First-principles data

SiOCH model surface of methylated a-SiO2 (2.8 Si-CH3/nm², 1.4 OH/nm²), reaction O-H* + Ru(EtCp)2 → O-Ru(EtCp)* + EtCpH (Ru(EtCp)2 = bis(ethylcyclopentadienyl)ruthenium) at a full inhibitor layer of (diethylamino)trimethylsilane (bound by SiMe3(NEt2) + H* → SiC3H9* + C4H11N; 0.7 per nm²), 1.45 nm² cell, gas at 10 Pa by transition-state theory on r²SCAN+rVV10 (remark: not checked against measurements; one patch of a glass that a learned potential made; the slab may have a lower form; with estimated vibrations) => Arrhenius activation energy of the reaction from the adsorbed state (250 °C) 2.42 eV, log10 of the prefactor of the reaction from the adsorbed state in s⁻¹ (250 °C) 13.2, log10 of the rate constant of the reaction from the adsorbed state in s⁻¹ (250 °C) -10.1, log10 of the reverse rate constant in s⁻¹ (250 °C) 7.1, Arrhenius activation energy of desorption of the gaseous product (250 °C) 1.30 eV, log10 of the prefactor of desorption of the gaseous product in s⁻¹ (250 °C) 19.2